Simulation summary

We ran DFT-r2SCAN on LaYCo2Bi4 (P4mm) (1 + 1 superlattice) and found that its density of states within about 0.4 eV of the Fermi level is 0.534 states/eV per atom, its spin polarisation near the Fermi level is -25.53 % and its largest spin moment on one atom is 1.351 μB.
When scandium antimonide (P63/mmc) is calculated with mBEEF, the density of states within about 0.4 eV of the Fermi level is 0.201 states/eV per atom.